Calculated properties

Within DFT-r2SCAN, copper scandium sulfide (CuSc5S4) [C2/m] is found to have an electric field gradient V_zz at Cu of -2.42 ×10²¹ V/m², a Cu quadrupolar asymmetry parameter η_Q of 0.28, a size of the Cu NMR quadrupolar coupling C_Q of 12.9 MHz and a highest-frequency Cu NQR line of 6.53 MHz.
AgGaSiSe4 [I-4] was studied in r2SCAN+rVV10, where its electric field gradient V_zz at Ag equals 3.51 ×10²¹ V/m², its Ag quadrupolar asymmetry parameter η_Q equals 0.00, its electric field gradient V_zz at Ga equals -0.42 ×10²¹ V/m², its Ga quadrupolar asymmetry parameter η_Q equals 0.00, its size of the Ga NMR quadrupolar coupling C_Q equals 1.75 MHz and its highest-frequency Ga NQR line equals 0.876 MHz.
Within r2SCAN+rVV10, Rb6AuH2Cl3 [C2/m] is found to have an electric field gradient V_zz at H of -0.008 ×10²¹ V/m², a H quadrupolar asymmetry parameter η_Q of 0.96, a size of the H NMR quadrupolar coupling C_Q of 0.0005 MHz and a highest-frequency H NQR line of 0.0005 MHz.
Within DFT-r2SCAN, potassium copper fluoride (KCuF6) [C2/m] is found to have an electric field gradient V_zz at K of 1.23 ×10²¹ V/m², a K quadrupolar asymmetry parameter η_Q of 0.76, a size of the K NMR quadrupolar coupling C_Q of 1.79 MHz, a highest-frequency K NQR line of 0.979 MHz, an electric field gradient V_zz at Cu of -0.16 ×10²¹ V/m² and a Cu quadrupolar asymmetry parameter η_Q of 0.72.
CaO2 [Immm] was studied in DFT-r2SCAN, where its electric field gradient V_zz at Ca equals 1.46 ×10²¹ V/m², its Ca quadrupolar asymmetry parameter η_Q equals 0.91, its size of the Ca NMR quadrupolar coupling C_Q equals 1.44 MHz, its highest-frequency Ca NQR line equals 0.280 MHz, its electric field gradient V_zz at O equals 30.2 ×10²¹ V/m² and its O quadrupolar asymmetry parameter η_Q equals 0.07.
SeS [C2] was studied in r2SCAN+rVV10, where its electric field gradient V_zz at Se equals -56.6 ×10²¹ V/m², its Se quadrupolar asymmetry parameter η_Q equals 0.45, its electric field gradient V_zz at S equals -23.5 ×10²¹ V/m², its S quadrupolar asymmetry parameter η_Q equals 0.60, its size of the S NMR quadrupolar coupling C_Q equals 39.5 MHz and its highest-frequency S NQR line equals 20.9 MHz.
C18H20N4NiO6 [P-1] was studied in r2SCAN+rVV10, where its electric field gradient V_zz at Ni equals -5.32 ×10²¹ V/m², its Ni quadrupolar asymmetry parameter η_Q equals 0.52, its size of the Ni NMR quadrupolar coupling C_Q equals 20.8 MHz and its highest-frequency Ni NQR line equals 10.9 MHz.
intermetallic TmNiAl2 [Cmcm] was studied in DFT-r2SCAN, where its electric field gradient V_zz at Ni equals 2.84 ×10²¹ V/m², its Ni quadrupolar asymmetry parameter η_Q equals 0.20, its size of the Ni NMR quadrupolar coupling C_Q equals 11.1 MHz, its highest-frequency Ni NQR line equals 5.59 MHz, its electric field gradient V_zz at Al equals 2.09 ×10²¹ V/m² and its Al quadrupolar asymmetry parameter η_Q equals 0.16.
barium calcium cadmium sulfide (BaCa2CdS4) [Cmcm] was studied in r2SCAN+rVV10, where its electric field gradient V_zz at Ba equals -3.51 ×10²¹ V/m², its Ba quadrupolar asymmetry parameter η_Q equals 0.03, its size of the Ba NMR quadrupolar coupling C_Q equals 20.0 MHz, its highest-frequency Ba NQR line equals 10.0 MHz, its electric field gradient V_zz at Ca equals 1.64 ×10²¹ V/m² and its Ca quadrupolar asymmetry parameter η_Q equals 0.15.
intermetallic Mg3PtAl3Sn2 [P-62m] was studied in DFT-r2SCAN, where its electric field gradient V_zz at Mg equals -1.17 ×10²¹ V/m², its Mg quadrupolar asymmetry parameter η_Q equals 0.08, its size of the Mg NMR quadrupolar coupling C_Q equals 5.62 MHz, its highest-frequency Mg NQR line equals 1.68 MHz, its electric field gradient V_zz at Al equals -1.95 ×10²¹ V/m² and its Al quadrupolar asymmetry parameter η_Q equals 0.58.
intermetallic Ta6NbW [Cmmm] was studied in DFT-r2SCAN, where its electric field gradient V_zz at Nb equals -0.76 ×10²¹ V/m², its Nb quadrupolar asymmetry parameter η_Q equals 0.44, its size of the Nb NMR quadrupolar coupling C_Q equals 5.89 MHz, its highest-frequency Nb NQR line equals 0.967 MHz, its electric field gradient V_zz at W equals 1.93 ×10²¹ V/m² and its W quadrupolar asymmetry parameter η_Q equals 0.28.
intermetallic LaSc2Pt2 [I4/mmm] was studied in DFT-r2SCAN, where its electric field gradient V_zz at La equals 6.51 ×10²¹ V/m², its La quadrupolar asymmetry parameter η_Q equals 0.00, its size of the La NMR quadrupolar coupling C_Q equals 32.4 MHz, its highest-frequency La NQR line equals 6.95 MHz, its electric field gradient V_zz at Sc equals 1.57 ×10²¹ V/m² and its Sc quadrupolar asymmetry parameter η_Q equals 0.00.